Computed values

1. AlAs4GaIn2 (#25), (100)-plane biaxial strain: -2.4%: GW (G0W0 from PBE) theoretical smallest direct gap 0.938 eV
2. MoSe4W, 2D sheet, +2% in-plane biaxial strain: GFN1-xTB (tight binding) theoretical smallest direct gap 1.400 eV